DFT results

When a free-standing (100) film of 5 cation layers cut from non-polar orthorhombic (Pbcn) ZrO2 (indexed on a 5.0 × 5.6 × 5.2 Å cell, bare) is calculated with r2SCAN+rVV10 (remark: this method missed its lab check; the Pbcn crystal isn't quite a minimum; it may have no barrier to the lower form; only metastable), the percent change in the distance between cation planes 1 and 2 with respect to the bulk (counting inward from each surface and averaging the two) is -10.4 % and the percent change in the distance between cation planes 2 and 3 with respect to the bulk (counting inward from each surface and averaging the two) is 2.9 %.
We ran r2SCAN+rVV10 on a substrate-free Hf0.5Zr0.5O2 film with a thickness of 6 cation layers, cut parallel to the (010) plane of the polar Pca21 crystal (polar c axis, alternating Hf and Zr planes, 2×1 supercell, clean surfaces) (remark: this method missed its lab check) and found that its percent change in the distance between cation planes 1 and 2 with respect to the bulk (counting inward from each surface and averaging the two) is 3.8 %, its percent change in the distance between cation planes 2 and 3 with respect to the bulk (counting inward from each surface and averaging the two) is -0.7 % and its percent change in the distance between cation planes 3 and 4 with respect to the bulk (counting inward from each surface and averaging the two) is 0.5 %.
We ran r2SCAN+rVV10 on an M-phase (P21/c) HfO2 (-111) film with 8 layers of metal ions and vacuum on both sides (2 F in place of one O, substitution density 4 per 44 Å² on each surface) (remark: not checked against measurements) and found that its percent change in the distance between cation planes 1 and 2 with respect to the bulk (counting inward from each surface and averaging the two) is 5.5 %, its percent change in the distance between cation planes 2 and 3 with respect to the bulk (counting inward from each surface and averaging the two) is 0.0 %, its percent change in the distance between cation planes 3 and 4 with respect to the bulk (counting inward from each surface and averaging the two) is 0.1 % and its percent change in the distance between cation planes 4 and 5 with respect to the bulk (counting inward from each surface and averaging the two) is 0.0 %.